Calculated properties

Compound; Space group; Case; Theory; Remark; Result; measured
Al4AsPSb2; P-42m; -; PBEsol; -; calculated band gap 0.57 eV; -
HfTi4N5 (hafnium titanium nitride); C2/m; neutral Ti vacancy (site 2 of 2), 30-atom cell, from the pure elements; LDA; doubtful: it includes the strain energy of another functional's geometry; formation energy 3.85 eV; -
Pd-Li compound Pd3Li; Pm-3m; Pb incorporated on the Li sublattice, 1 in 8; PET-OMat-S (machine-learned potential); -; substitution energy 0.36 eV; -
Mg3Zn2O5 (magnesium zinc oxide); C2/m; Li incorporated on the Zn sublattice, 1 in 6; PBEsol; -; "lattice constant a 9.909 Å; lattice constant b 2.975 Å; lattice constant c 7.305 Å; mean distance from the doped site to its 6 nearest neighbours 2.157 Å; change in volume per atom -1.147 %"; -
ZrSnS4 (zirconium tin sulfide); C2/m; ultrathin sheet, 2 layers; LDA; -; ionization potential 6.66 eV; -
HfTiSi4 (hafnium titanium silicide); Amm2; (0 1 0) surface, 7.2 Å film; PBEsol; -; work function 4.55 eV; -
Hf-Sc-W-Mo compound HfScW2Mo2; Imm2; -; PBEsol; -; density of states within about 0.4 eV of the Fermi level 0.763 states/eV per atom; -
GeAsSe; Pnna; ultrathin sheet, 1 layer; HSE06; -; ionization potential 6.24 eV; -
Y2Sc3AlN6 (yttrium scandium aluminum nitride); Pmmm; -; LDA; doubtful: it includes the strain energy of another functional's geometry; formation energy -2.00 eV per atom; -
AlGa3As3Sb; Pmm2; -; PBEsol; doubtful; hole mass (harmonic mean over directions) 0.080 m_e; -
In6Se3Te2S; Cm; -; PBE+D3(BJ); -; calculated band gap 0.29 eV; -
NbTaAsP; Imm2; (0 1 0) surface, 3.4 Å film; PBE; -; surface energy 1.77 J/m²; -
Hf2TiSe6 (hafnium titanium selenide); C2/m; neutral Se self-interstitial, 27-atom cell; rev-vdW-DF2; -; density of states within about 0.4 eV of the Fermi level 0.172 states/eV per atom; -
CdI2-type tin diselenide; -; ultrathin sheet, 2 layers; r²SCAN+D3(BJ); -; calculated band gap 0.93 eV; SnSe2 (P-3m1): band gap = 1.0 eV (n-type)
Nb-Hg-Sn compound Nb6HgSn; Pm-3; -; PBE; doubtful; density of states within about 0.4 eV of the Fermi level 1.299 states/eV per atom; -
Ta2WS6 (tantalum tungsten sulfide); -; ultrathin sheet; PBEsol; -; "mean distance to the nearest neighbour 2.420 Å; height between the outermost atoms 3.106 Å; lattice constant a 5.638 Å; mean distance from W to its 6 nearest neighbours 2.411 Å; mean distance from Ta to its 6 nearest neighbours 2.452 Å"; -
C40 chromium disilicide; -; (0001) surface, 6.4 Å film; r2SCAN; doubtful; work function 4.23 eV; CrSi2 (P6222): work function = 3.9 eV (approximate mid-value of reported values)
iron; Fm-3m; -; PBEsol; doubtful; bulk modulus 320 GPa; Fe (Im-3m): bulk modulus = 160 GPa (approximate value)
In2Al2BAs5; Cm; (010) surface, 6.0 Å film; LDA; -; electron affinity 4.89 eV; -
Bi2Sb2SeS3Te2; -; neutral S vacancy (site 1 of 3) in a sheet, 20-atom cell; WC; doubtful; ionization potential 5.00 eV; -
RhNiAs (rhodium nickel arsenide); P4/nmm; (1 0 0) surface, 7.1 Å film; r2SCAN; -; work function 4.83 eV; -
2H-tungsten ditelluride; P63/mmc; ultrathin sheet, 3 layers; revTPSS; -; ionization potential 4.68 eV; -
LaCoNi4; Cmmm; -; MACE-MPA-0 (machine-learned potential); -; formation energy -0.22 eV per atom; LaCoNi4 (CaCu5 type, P6/mmm): formation enthalpy = -147.3 kJ/mol (298 K)
ScIn3N4 (scandium indium nitride); Pm-3m; -; GW (G₀W₀@PBE); -; calculated band gap 0.43 eV; -